{"compound": "amorphous SiO2 with 4.1×10¹⁴ OH/cm²", "system": "dimethylbis(methylcyclopentadienyl)hafnium adsorbed, slab cell with a surface area of 1.45 nm²", "method": "r²SCAN+rVV10", "remark": "not checked against measurements; one patch of a glass that a learned potential made; the slab has a lower form", "E_ads of the molecule (negative = bound) [eV]": -1.05}
{"compound": "amorphous Si3N4 with surface densities of 4.3 NH2 and 4.3 NH per nm²", "system": "methoxo(methyl)bis(methylcyclopentadienyl)hafnium adsorbed on a full inhibitor layer of acetylacetone (enol) (bound by Hacac + NH2* → C5H7O2* + NH3; 3.4 per nm²), slab cell with a surface area of 1.16 nm²", "method": "ωB97M-V//r²SCAN+rVV10", "remark": "not checked against measurements; one patch of a glass that a learned potential made; the slab has a lower form", "E_ads of the molecule (negative = bound) [eV]": -0.92}
{"compound": "pristine W(110)", "system": "bis(dimethylamino)dimethylsilane adsorbed, slab cell with a surface area of 1.13 nm²", "method": "RPBE//r²SCAN+rVV10", "remark": "not checked against measurements", "E_ads of the molecule (negative = bound) [eV]": 0.62}
{"compound": "pristine Ru(0001)", "system": "ethanol adsorbed, slab cell with a surface area of 1.01 nm²", "method": "r²SCAN+rVV10", "E_ads of the molecule (negative = bound) [eV]": -1.01}